4H-SiC, Si_C–Vac_C center, C_k–C_k site pair, M(q = -1) = 1 μ_B, M(q = -2) = 0 μ_B / DD-r²SCAN (remark: the same atoms are lower as another defect; it has rearranged away from the named sites; the carrier changes its orbital on the way; one vibration describes it poorly; such barriers missed their lab check, and real ones can be far lower) / height of the crossing point above the initial-state minimum in the configuration coordinate diagram, electron capture at q = -1 0.12 eV / Marcus barrier for conduction-band electron capture by the -1 charge state 0.01 eV / Marcus barrier height for hole trapping at the defect with charge -2 1.85 eV
GaAs, O_As–Vac_As center, overall spin moment 1 μB when the defect charge is -1, 0 μB when it is -2, metastable arrangement when it is -1 / r2SCAN (remark: one charge is never the lowest (negative U); the same atoms are lower as another defect; one vibration describes it poorly; the carrier changes its orbital on the way; such barriers missed their lab check, and real ones can be far lower) / height of the crossing point above the initial-state minimum in the configuration coordinate diagram, electron capture at q = -1 0.07 eV / Marcus barrier for conduction-band electron capture by the -1 charge state 0.05 eV / Marcus barrier height for hole trapping at the defect with charge -2 0.11 eV